DFT results

* H at an interstitial site in amorphous In-Ga-Zn oxide (In:Ga:Zn = 2:1:1 at. ratio), -1 charge, hydroxyl H on an O linked to Zn at 1.99 Å and In at 2.23, 2.35 Å, next O at 2.46 Å from H: r²SCAN (remark: a learned potential made the glass; this method's wavenumbers just missed their lab check) harmonic O-H stretch wavenumber 3678 cm-1, O-H bond length 0.969 Å, Bader charge of H 0.56 e
* interstitial H in amorphous Ga2O3, charge -1, as a hydroxyl whose O is bonded to Ga at 1.85 Å, Ga at 2.01 Å, with the next O 1.61 Å from H: r²SCAN (remark: a learned potential made the glass; this method's wavenumbers just missed their lab check) harmonic O-H stretch wavenumber 2926 cm-1, O-H bond length 1.003 Å, Bader charge of H 0.64 e